Calculated properties

amorphous InGaZnO_x (In/Ga/Zn molar ratio 10/1/1), O atom (bonded to 4 In; 3.04 Å from the defect) at an O vacancy with one H 2.5 Å away (charge -1; as H on metal; the missing O was bonded to 2 In and 1 Ga; the metals nearest to the vacant site are In at 1.4 Å, Ga at 1.6 Å, In at 2.2 Å, In at 3.2 Å and In at 3.5 Å) / DFT (r2SCAN) (remark: such values missed their lab check; a learned potential made the glass; metals trap two of the electrons, and in HSE06 such forms are almost never as stable as charge +1) / quadrupole coupling C_Q of ¹⁷O -1.81 MHz / field-gradient asymmetry η 0.35
amorphous InGaZnO_x (In/Ga/Zn molar ratio 3/1/2), O atom (bonded to 1 In, 1 Ga and 2 Zn; 2.49 Å from the defect) at an O vacancy holding one H (charge -1; as H on metal; the missing O was bonded to 3 In; nearest metals In at 1.9 Å, In at 2.2 Å, In at 2.2 Å, Zn at 3.5 Å and Zn at 3.5 Å) / HSE06 on r²SCAN geometries (remark: such values missed their lab check; a learned potential made the glass; it may ionize in a larger cell; metals trap two of the electrons, and in HSE06 such forms are almost never as stable as charge +1; includes a lasting rearrangement of the glass) / quadrupole coupling C_Q of ¹⁷O 4.48 MHz
amorphous Ga2O3, O atom (bonded to 3 Ga; 3.14 Å from the defect) at an O vacancy holding one H (charge -1; as H on metal; the missing O was bonded to 3 Ga; nearest metals Ga at 1.5 Å, Ga at 1.8 Å, Ga at 2.2 Å, Ga at 3.3 Å and Ga at 3.4 Å) / DFT (r2SCAN) (remark: such values missed their lab check; a learned potential made the glass; metals trap two of the electrons) / quadrupole coupling C_Q of ¹⁷O 4.94 MHz / field-gradient asymmetry η 0.45
amorphous indium-gallium oxide (1:2 In:Ga), O atom (bonded to 3 Ga; 3.86 Å from the defect) at an O vacancy (charge +2; the missing O was bonded to 1 In and 2 Ga; nearest metals In at 2.1 Å, Ga at 2.2 Å, Ga at 2.4 Å, Ga at 3.0 Å and Ga at 3.7 Å) / DFT (r2SCAN) (remark: such values missed their lab check; a learned potential made the glass; includes a lasting rearrangement of the glass) / quadrupole coupling C_Q of ¹⁷O 5.67 MHz / field-gradient asymmetry η 0.44
amorphous In-Ga oxide (In:Ga = 3:1), O atom (bonded to 4 In at 2.14 to 2.31 Å), defect-free, quenched sample 6 / LAK on r²SCAN geometries (remark: such values missed their lab check; a learned potential made the glass) / quadrupole coupling C_Q of ¹⁷O -2.90 MHz
amorphous indium-gallium oxide (1:1 In:Ga), O atom (bonded to 2 In and 1 Ga; 2.54 Å from the defect) at interstitial H (charge -1; as H on metal; nearest metals In at 1.8 Å, In at 2.1 Å, Ga at 2.7 Å, In at 3.2 Å and Ga at 3.4 Å) / DFT (r2SCAN) (remark: such values missed their lab check; a learned potential made the glass; usually not the lowest form at this charge; includes a lasting rearrangement of the glass) / quadrupole coupling C_Q of ¹⁷O 4.75 MHz / field-gradient asymmetry η 0.32
amorphous indium-zinc oxide (1:2 In:Zn), O atom (bonded to 1 In and 3 Zn; 2.85 Å from the defect) at interstitial H (charge +1; as a hydroxyl; nearest metals Zn at 2.4 Å, Zn at 2.4 Å, Zn at 2.5 Å, Zn at 2.6 Å and In at 2.8 Å) / HSE06 on r²SCAN geometries (remark: such values missed their lab check; a learned potential made the glass) / quadrupole coupling C_Q of ¹⁷O 1.52 MHz
amorphous InGaZnO_x (In/Ga/Zn molar ratio 4/1/1), O atom (neighbours Zn at 1.89 Å (which has 4 O), Zn at 1.96 Å (5 O), In at 1.98 Å (5 O); 2.5 Å from the defect) at an O vacancy with one H 3.7 Å away (charge -1; as H on metal; the missing O was bonded to 4 In; the metals nearest to the vacant site are Ga at 1.7 Å, In at 1.7 Å, In at 1.8 Å, In at 3.2 Å and Zn at 3.6 Å) / HSE06 on r²SCAN geometries (remark: such values missed their lab check; a learned potential made the glass; it may ionize in a larger cell; metals trap two of the electrons, and in HSE06 such forms are almost never as stable as charge +1) / quadrupole coupling C_Q of ¹⁷O -5.00 MHz / field-gradient asymmetry η 0.86
amorphous gallium-zinc oxide (5:1 Ga:Zn), O atom (bonded to 3 Ga at 1.83 to 1.89 Å) (the lower in coupling of 2 such), sample 8, generated by quenching, no defect introduced / r²SCAN with semicore states (remark: such values missed their lab check; a learned potential made the glass) / quadrupole coupling C_Q of ¹⁷O 6.14 MHz
amorphous gallium-zinc oxide (1:1 Ga:Zn), O atom (bonded to 1 Ga and 2 Zn; 2.78 Å from the defect) at interstitial H (charge -1; as H on metal; nearest metals Zn at 1.7 Å, Zn at 1.8 Å, Zn at 2.3 Å, Zn at 2.4 Å and Zn at 2.7 Å) / HSE06 on r²SCAN geometries (remark: such values missed their lab check; a learned potential made the glass; usually not the lowest form at this charge; includes a lasting rearrangement of the glass) / quadrupole coupling C_Q of ¹⁷O 5.15 MHz
amorphous gallium-zinc oxide (1:5 Ga:Zn), O atom (bonded to 4 Zn at 1.94 to 2.01 Å), sample 6, generated by quenching, no defect introduced / r²SCAN with semicore states (remark: such values missed their lab check; a learned potential made the glass) / quadrupole coupling C_Q of ¹⁷O -1.88 MHz
amorphous indium-zinc oxide (2:1 In:Zn), O atom (bonded to 3 In and 1 Zn; 2.87 Å from the defect) at an O vacancy (charge +2; the missing O was bonded to 4 In; nearest metals In at 2.3 Å, In at 2.4 Å, In at 2.5 Å, In at 2.8 Å and Zn at 3.4 Å) / DFT (r2SCAN) (remark: such values missed their lab check; a learned potential made the glass) / quadrupole coupling C_Q of ¹⁷O -3.55 MHz / field-gradient asymmetry η 0.18